Computed values

a Si vacancy near the interface of SiO2 on Si(110) (4.7 Å into the Si from interface 1, at a site bonded to 4 Si) was studied in HSE06 (remark: one site in one model; this method missed its lab check), where its 29Si isotropic hyperfine interaction at the main spin-bearing atom, charge state -1 equals -379.0 MHz.